{"formula": "rhombohedral Zr2Fe15Al2", "sg": "R-3m", "xc": "r2SCAN meta-GGA", "E_form [eV per atom]": -0.1}
{"formula": "LiCoS2", "sg": "P-3m1", "xc": "r2SCAN meta-GGA", "conduction-band effective mass parallel to the ab plane [m_0]": 0.74, "me* along c [m_0]": 1.2}
{"formula": "orthorhombic Sc4BiSbN", "sg": "Cmcm", "xc": "r2SCAN meta-GGA", "magnitude of e²qQ/h at the Sb site [MHz]": 40.7, "highest nuclear quadrupole resonance frequency of antimony [MHz]": 12.2, "principal component of the electric field gradient at the nitrogen site [×10²¹ V/m²]": 2.18, "EFG asymmetry parameter η at the N site": 0.00, "magnitude of e²qQ/h at the N site [MHz]": 1.08, "highest nuclear quadrupole resonance frequency of nitrogen [MHz]": 0.808}
{"formula": "cubic BaNbF7", "sg": "Pa-3", "xc": "HSE06 hybrid DFT", "calculated Eg (direct) [eV]": 7.15, "calculated energy gap including spin-orbit interaction [eV]": 7.14}
{"formula": "MgAgAs", "sg": "F-43m", "xc": "r2SCAN meta-GGA", "elastic constant C11 [GPa]": 97.0, "elastic constant C12 [GPa]": 52.2, "elastic constant C44 [GPa]": 30.3}
{"formula": "monoclinic Pt2AuZn6", "sg": "C2/m", "xc": "r2SCAN meta-GGA", "reflectivity for light of wavelength 450 nm [%]": 58, "reflectivity for light of wavelength 550 nm [%]": 63, "reflectivity for light of wavelength 633 nm [%]": 65, "reflectivity for light of wavelength 650 nm [%]": 65}
{"formula": "orthorhombic Hf2Pd3Pt3", "sg": "Pmmm", "xc": "r2SCAN meta-GGA", "volume-specific absorption cross-section σ_abs/V of a small sphere in H₂O (400–700 nm) [μm²/μm³]": 6.2, "volume-specific absorption cross-section σ_abs/V of a small sphere in H₂O (700–1350 nm) [μm²/μm³]": 1.1}
{"formula": "monoclinic La3IrZn3", "sg": "C2/m", "xc": "r2SCAN meta-GGA", "average atomic basin volume of lanthanum from Bader analysis [Å³]": 25.7, "average atomic basin volume of iridium from Bader analysis [Å³]": 26.5, "average atomic basin volume of zinc from Bader analysis [Å³]": 23.0}
{"formula": "rhombohedral Y8GeTe4S3", "sg": "R-3m", "xc": "HSE06 hybrid DFT", "calculated band-gap energy [eV]": 0.0}
{"formula": "monoclinic Nb2W6Mo3", "sg": "C2/m", "xc": "r2SCAN meta-GGA", "hyperbolic window width [eV]": 0.00, "mean ε2 over 800–2500 nm (interband only, no Drude term)": 41}
{"formula": "Zr5Zn2", "sg": "C2/c", "xc": "r2SCAN meta-GGA", "volume-specific absorption cross-section σ_abs/V of a small sphere in H₂O (400–700 nm) [μm²/μm³]": 12, "volume-specific absorption cross-section σ_abs/V of a small sphere in H₂O (700–1350 nm) [μm²/μm³]": 3.8}
{"formula": "C5H10N7NaO2", "sg": "P-1", "xc": "r2SCAN+rVV10", "calculated direct band gap deformation potential ∂Eg,dir/∂ln V [eV]": 1.09, "B [GPa]": 19.5}